Calculated properties

Bi2B6O9 in P321 / DFT-HSE06 / calculated least direct gap 1.09 eV
Ni2Ga2O5 in I212121 / r2SCAN+U / volume 10 Å³ per atom